{"compound": "LiScGaZr2N5", "space_group": "P3m1", "method": "r2SCAN", "computed smallest valence-to-conduction band separation at the same k-point [eV]": 1.51}